First-principles data

Q: What does r2SCAN+rVV10 shifted to the HSE06 gap give for C9H10N2O5 (P-1, triclinic)?
A: The refractive index at 589 nm (at 37° from b) is 1.53, the refractive index at 589 nm (at 53° from b) is 1.82 and the refractive index at 589 nm (at 48° from a) is 1.85.

Q: What does r2SCAN give for H6Rh3Y (R32, rhombohedral)?
A: The states at the Fermi level per eV per atom of its element (Y 4d) is 0.34, the states at the Fermi level per eV per atom of its element (Rh 4d) is 0.58 and the states at the Fermi level per eV per atom of its element (H 1s) is 0.047.

Q: What does r2SCAN+rVV10 give for C3H5F5O2S (P21/c)?
A: The electrons per atom (filled shells, S 3p) is 1.4, the band centre from the valence band top (filled shells, S 3p) is -8.67 eV, the electrons per atom (filled shells, F 2p) is 5.3 and the band centre from the valence band top (filled shells, F 2p) is -4.62 eV.

Q: What does r2SCAN give for Y2GaSnGe (Pmmn)?
A: The bulk modulus is 74 GPa.

Task: estimate the r2SCAN+rVV10 shifted to the HSE06 gap result for Br6HfLiNa (P-31c, trigonal).
Answer: onset of direct absorption at 1 per μm 4.44 eV, theoretical onset above band gap 0.05 eV, onset of direct absorption at 10 per μm 4.56 eV, direct absorption at 589 nm 0.00 per μm and efficiency of an ideal solar cell 0.5 μm thick by direct absorption 0.0 %

Q: What does r2SCAN+rVV10 give for K2UZr2Se6 (C2/m)?
A: The mean Bader charge (K) is 0.81 e, the mean Bader charge (U) is 1.84 e, the mean Bader charge (Zr) is 1.92 e and the mean Bader charge (Se) is -1.22 e.

Task: estimate the HSE06 result for Na5O44W14 (P-1, triclinic).
Answer: theoretical band gap 0.0 eV

Task: estimate the HSE06 result for C4H14N2O6S2Zn (C2/c, monoclinic).
Answer: theoretical band gap 6.2 eV